{"compound": "amorphous InGaZnO4 of low density (5.24 g/cm³)", "system": "Ga atom (bonded to 4 O; 3.75 Å from the defect) at interstitial H (charge +1; as a hydroxyl; nearest metals In at 2.6 Å, In at 2.7 Å, Ga at 3.0 Å, Ga at 3.1 Å and Zn at 3.1 Å)", "method": "r2SCAN", "remark": "such values missed their lab check; a learned potential made the glass", "C_Q(⁷¹Ga) [MHz]": 18.7, "quadrupolar asymmetry": 0.42}
{"compound": "amorphous 2:2:1 indium-gallium-zinc oxide", "system": "Ga atom (bonded to 4 O; 3.25 Å from the defect) at interstitial H (charge -1; as a hydroxyl; nearest metals Ga at 2.3 Å, In at 2.4 Å, In at 2.4 Å, Zn at 2.5 Å and Ga at 2.5 Å)", "method": "r2SCAN", "remark": "such values missed their lab check; a learned potential made the glass; it may ionize in a larger cell; metals trap two of the electrons, and in HSE06 such forms are almost never as stable as charge +1", "C_Q(⁷¹Ga) [MHz]": -7.9, "quadrupolar asymmetry": 0.49}
{"compound": "amorphous 3:1:1 indium-gallium-zinc oxide", "system": "Ga atom (bonded to 4 O; 3.86 Å from the defect) at an O vacancy (charge +2; the missing O was bonded to 2 In and 1 Ga; nearest metals Ga at 1.9 Å, In at 2.2 Å, In at 2.2 Å, In at 3.4 Å and In at 3.8 Å)", "method": "HSE06 on r2SCAN geometries", "remark": "such values missed their lab check; a learned potential made the glass; includes a lasting rearrangement of the glass", "C_Q(⁷¹Ga) [MHz]": 19.7}
{"compound": "amorphous Ga2O3", "system": "Ga atom (with a share of the trapped electrons; neighbours O at 1.86, 1.94, 1.94 and 2.12 Å; nearest metal Ga at 2.54 Å; 1.7 Å from the defect) at an O vacancy (charge 0; the missing O was bonded to 3 Ga; nearest metals Ga at 1.5 Å, Ga at 1.7 Å, Ga at 2.0 Å, Ga at 2.8 Å and Ga at 3.1 Å)", "method": "HSE06 on r2SCAN geometries", "remark": "such values missed their lab check; a learned potential made the glass", "C_Q(⁷¹Ga) [MHz]": -15.6, "quadrupolar asymmetry": 0.58}
{"compound": "a-Ga-Zn-O (cation ratio Ga:Zn = 1:1)", "system": "Ga atom (bonded to 4 O at 1.83 to 1.95 Å), defect-free, quenched sample 1", "method": "r2SCAN with semicore states", "remark": "such values missed their lab check; a learned potential made the glass", "C_Q(⁷¹Ga) [MHz]": -20.1}
{"compound": "amorphous In-Ga-Zn oxide (In:Ga:Zn = 2:3:1)", "system": "Ga atom (bonded to 4 O; 2.08 Å from the defect) at an O vacancy holding one H (charge -1; as H on metal; the missing O was bonded to 1 In, 2 Ga and 1 Zn; nearest metals Zn at 1.5 Å, Ga at 1.8 Å, Ga at 2.1 Å, Zn at 2.6 Å and In at 3.6 Å)", "method": "r2SCAN", "remark": "such values missed their lab check; a learned potential made the glass; metals trap two of the electrons, and in HSE06 such forms are almost never as stable as charge +1; the sign means little, as η is near 1", "C_Q(⁷¹Ga) [MHz]": -25.0, "quadrupolar asymmetry": 0.94}
{"compound": "amorphous In-Ga-Zn oxide (In:Ga:Zn = 1:3:2)", "system": "Ga atom (bonded to 5 O at 1.90 to 2.05 Å), defect-free, quenched sample 1", "method": "LAK on r2SCAN geometries", "remark": "such values missed their lab check; a learned potential made the glass", "C_Q(⁷¹Ga) [MHz]": 18.5}
{"compound": "amorphous 1:2:1 indium-gallium-zinc oxide", "system": "Ga atom (bonded to 4 O; 3.78 Å from the defect) at interstitial H (charge +1; as a hydroxyl; nearest metals Zn at 2.4 Å, Ga at 2.4 Å, In at 2.4 Å, Ga at 2.8 Å and In at 2.8 Å)", "method": "r2SCAN", "remark": "such values missed their lab check; a learned potential made the glass", "C_Q(⁷¹Ga) [MHz]": 5.1, "quadrupolar asymmetry": 0.85}
{"compound": "a-In-Ga-O (cation ratio In:Ga = 1:5)", "system": "Ga atom (bonded to 5 O; to 4 O without the defect; 2.63 Å from the defect) at interstitial H (charge -1; as a hydroxyl; nearest metals Ga at 2.6 Å, Ga at 2.6 Å, In at 2.8 Å, Ga at 3.1 Å and Ga at 3.1 Å)", "method": "HSE06 on r2SCAN geometries", "remark": "such values missed their lab check; a learned potential made the glass; metals trap two of the electrons, and in HSE06 such forms are almost never as stable as charge +1", "C_Q(⁷¹Ga) [MHz]": -19.9}